Computed values

hybrid DFT (HSE06) predicts that BaPt$_{3}$ (space group R$\bar{3}$m, no. 166) (under uniaxial strain of -3% in the [11$\bar{2}$0] direction) has a calculated band gap of 0.00 eV.
Hartree-Fock gives As$_{2}$Ga$_{3}$InP$_{2}$ (space group P3m1, no. 156) (4 GPa) a calculated band gap of 7.14 eV.
hybrid DFT (HSE06) predicts that stannite-type Cu$_{2}$GeHgS$_{4}$ (applied [001]–[110] shear of +3.38%) has a calculated band gap of 1.10 eV. As measured, unstrained Cu2GeHgS4 (high-temperature orthorhombic, Pmn21) has a band gap of 1.6 eV.
TPSS gives Ca$_{2}$GeSe$_{4}$Sn (space group P2/m, no. 10) (-0.75% isotropic strain within the (001) plane) a calculated band gap of 1.06 eV.